First-principles data

At the DFT-LDA level, NiLaBN (space group P4/nmm, no. 129) shows an electronic density of states near the Fermi level (within about 0.2 eV) of 0.399 states/eV per atom.
At the r2SCAN meta-GGA level, AlMgBa (space group I4/mmm, no. 139) (+1% [110] uniaxial strain) shows an electronic density of states near the Fermi level (within about 0.2 eV) of 0.643 states/eV per atom, an elastic strain energy of 0.533 meV/atom and a uniaxial stress σ (positive in tension) of 0.473 GPa.
At the DFT-LDA level, silver fluoride (space group P6<sub>3</sub>/mmc, no. 194) (+2.4% biaxial strain in (0001), no Poisson relaxation) (remark: doubtful: it relaxed to a cell whose proportions differ from the given one's by over 8%) shows an electronic density of states near the Fermi level (within about 0.2 eV) of 0.339 states/eV per atom, a mean Fermi velocity ⟨v<sub>F</sub>⟩ of 1.426 10⁵ m/s, an elastic strain energy of 6.588 meV/atom and a mean in-plane normal stress in the tension-positive convention of 3.972 GPa.
According to OFR2, WLuF<sub>6</sub> (space group Fm-3m, no. 225) has an electronic density of states near the Fermi level (within about 0.2 eV) of 1.682 states/eV per atom.